First-principles data

According to r²SCAN+rVV10//rev-vdW-DF2, the reaction Mo(PhEt)* → Mo(cyclo[C(CHCH3)CHCHCHCHCH])* + H* on Mo(111) (PhEt: ethylbenzene) (remark: the same calculation in rev-vdW-DF2 missed its lab check) has an energy barrier for the surface reaction from the adsorbed initial state of 0.45 eV.
According to r²SCAN+rVV10//rev-vdW-DF2, N2O* → NO* + N* on EtCp-precovered Ru(0001) (1.9 EtCp/nm²) (1.59 nm² cell) (remark: the same calculation in rev-vdW-DF2 missed its lab check on clean surfaces' barriers) has an energy barrier for the surface reaction from the adsorbed initial state of 0.19 eV, an ETS − E(separately adsorbed products) of 2.03 eV and an ETS relative to the gas-phase reactant of -1.67 eV.
According to RPBE//rev-vdW-DF2, the reaction IrCl* → Ir* + Cl* on Al/Ir-terminated IrAl(110) has an energy barrier for the surface reaction from the adsorbed initial state of 0.83 eV.
According to rev-vdW-DF2, H atom transfer from adsorbed SiH2Br to the Si-terminated TaSi2(10-12) surface, leaving SiHBr* (remark: this method missed its lab check; further bonds break past the saddle) has an energy barrier for the surface reaction from the adsorbed initial state of 0.05 eV.
According to r²SCAN+rVV10//rev-vdW-DF2, the elementary step Ir(CO)2* + * → Ir(CO)* + CO* on Ir(111) (remark: the same calculation in rev-vdW-DF2 missed its lab check) has an energy barrier for the surface reaction from the adsorbed initial state of 0.22 eV.
According to rev-vdW-DF2, the reaction Al(hfac)(CH3)2* → Al(CH3)2* + hfac* on Rh(111) (hfac: hexafluoroacetylacetonate) (remark: this method missed its lab check; a bond is so stretched that an adsorbate may be little more than its pieces; DFT didn't follow the whole path) has an energy barrier for the surface reaction from the adsorbed initial state of 1.05 eV.
According to RPBE//rev-vdW-DF2, the reaction CH2OH* → CHOH* + H* on Al/Sc-terminated Al3Sc(111) has an energy barrier for the surface reaction from the adsorbed initial state of 1.28 eV.